DFT results

At the DFT-r2SCAN level, Pb$_{4}$SO$_{7}$ [R3] shows a mean density of states in a window of roughly ±0.4 eV centred on E$_{F}$ of 0.453 states/eV per atom. According to DFT-r2SCAN, Ru2PtPdNi4 [Pmm2] has a longest Ni bond length in the first coordination shell of 2.698 Å. According to PET-OMat-S (machine-learned potential), Y$_{3}$Ni$_{3}$Zn$_{2}$N$_{2}$ [R$\bar{3}$m] has a volume per atom of 15.9 Å^3/atom. According to DFT-r2SCAN, AuIn$_{5}$ [Cmmm] has a mean density of states in a window of roughly ±0.2 eV centred on E$_{F}$ of 0.456 states/eV per atom. At the DFT-r2SCAN level, W$_{6}$PtAl [P4/mmm] (in the unit cell of W$_{6}$PtNi) shows a mean density of states in a window of roughly ±0.2 eV centred on E$_{F}$ of 0.525 states/eV per atom. At the PET-MAD-S 1.6 (machine-learned potential) level, Ag$_{4}$Au$_{4}$Al [Cm] ((001) plane strained biaxially by +2%) shows a volume per atom of 17.4 Å^3/atom. At the DFT-PBEsol level, TiMoRu2 [P4/mmm] shows a mean carrier speed at the Fermi energy of 4.322 10⁵ m/s, a VRH shear modulus G of 111.2 GPa, a Young's modulus (Voigt–Reuss–Hill average) of 293.1 GPa, an elastic modulus C$_{11}$ of 447.3 GPa, an elastic modulus C$_{12}$ of 147.4 GPa and an elastic modulus C$_{13}$ of 215.5 GPa. At the PET-OMat-S (machine-learned potential) level, Sn$_{3}$ZnS$_{4}$ [Pm$\bar{3}$m] shows a softest optical mode frequency at q = 0 (negative if unstable) of -106.8 cm^-1.